{"formula": "the reaction Ru(PhEt)(chd)* → Ru(cyclo[CH2CHCHCHCHCH])(PhEt)* + H* on Ru(10-15) precovered with 5.9 O per nm²", "case": "1.69 nm² cell, PhEt: ethylbenzene, chd: 1,3-cyclohexadiene", "xc": "harmonic transition-state theory on optB88-vdW//rev-vdW-DF2", "remark": "the same calculation in rev-vdW-DF2 missed its lab check on clean surfaces' barriers; the layer rearranges into a higher form than its reference, and a lower one may exist; the search may have missed a lower arrangement of the layer; may be too fast, as any rise to the separated fragments isn't counted", "log10 of the reactive uptake coefficient at 300 °C, excluding site blocking by the layer": 0.0}
{"formula": "reaction MoCp2Cl2* → MoCpCl2* + (Cp)* on Mo(110) precovered with 9.1 NH per nm²", "case": "cell cross-section 1.75 nm^2", "xc": "harmonic transition-state theory on RPBE//rev-vdW-DF2", "remark": "the layer has a lower arrangement that the search missed; the layer rearranges into a higher form than its reference, and a lower one may exist; any barrier to entering the layer is left out; only an estimate, as no saddle converged; may be too fast, as any rise to the separated fragments isn't counted", "log10 of the reactive uptake coefficient at 300 °C, excluding site blocking by the layer": -18.1}
{"formula": "elementary step RhH(CO)₄* → RhH(CO)₃* + CO* on Rh(111) at an H precoverage of 9.9 nm⁻²", "case": "cell cross-section 1.01 nm^2", "xc": "harmonic transition-state theory on r²SCAN+rVV10//rev-vdW-DF2", "remark": "the same calculation in rev-vdW-DF2 missed its lab check on clean surfaces' barriers; the slab's lower magnetic state isn't used; may be too fast, as any rise to the separated fragments isn't counted", "log10 of the reactive uptake coefficient at 300 °C, excluding site blocking by the layer": 0.0}
{"formula": "decomposition of CH₃CH₂OH* to CH₃CH₂O* + H* over Ir(111) in the presence of coadsorbed cyclopentadienyl (Cp) at 1.9 nm⁻²", "case": "cell cross-section 1.61 nm^2", "xc": "harmonic transition-state theory on RPBE//rev-vdW-DF2", "remark": "the layer has a lower arrangement that the search missed; any barrier to entering the layer is left out", "log10 of the reactive uptake coefficient at 300 °C, excluding site blocking by the layer": -12.1}